First-principles data

crystal & method & Ru-H distance in the transition state (breaking bond) [Å] & magnitude of the transition state's imaginary frequency (rigid slab) [cm-1] & net Bader charge on the adsorbate in the transition state [e] & zero-point correction to the forward barrier [eV] \\
\hline
the reaction RuHF4* → RuF4* + H* on Al/Ru-terminated RuAl(110) & rev-vdW-DF2 & 2.23 & 577 & -1.73 & -0.07 \\